Simulation summary

Ag8Sb in I4/mmm, (100) surface, 13.0 Å film
functional: LDA
remark: doubtful: it includes the strain energy of another functional's geometry
surface energy: 1.4 J/m2